Simulation summary

In experiments on bulk ZnF2 (P42/mnm), the band gap is 7.0 eV. PBE gives a (110)-oriented surface of rutile zinc fluoride (10.2 Å thick film) a calculated smallest direct gap of 3.048 eV.
r²SCANh predicts that neutral Zn_{Co} in Co₃Zn₂O₈ in P6₃mc (26 atoms per supercell) (remark: doubtful) has a calculated widest gap near the Fermi level of 0.559 eV and a calculated gap between filled and empty levels of 0.559 eV.